First-principles data

gaseous GaMe2Ph, name: dimethyl(phenyl)gallium | binary-encounter-Bethe (BEB) theory on Hartree-Fock orbitals with an ωB97M-V threshold (remark: not checked against measurements) | k_ion (Maxwellian electrons, kBT = 2 eV) 7.1e-16 m³/s | k_ion (Maxwellian electrons, kBT = 3 eV) 5.1e-15 m³/s | k_ion (Maxwellian electrons, kBT = 5 eV) 3e-14 m³/s | k_ion (Maxwellian electrons, kBT = 10 eV) 1.5e-13 m³/s
gaseous P(O)H, name: hydridooxophosphorus | binary-encounter-Bethe (BEB) theory on Hartree-Fock orbitals with an ωB97M-V threshold (remark: not checked against measurements) | k_ion (Maxwellian electrons, kBT = 2 eV) 1.1e-16 m³/s | k_ion (Maxwellian electrons, kBT = 3 eV) 8.8e-16 m³/s | k_ion (Maxwellian electrons, kBT = 5 eV) 5.9e-15 m³/s | k_ion (Maxwellian electrons, kBT = 10 eV) 3.2e-14 m³/s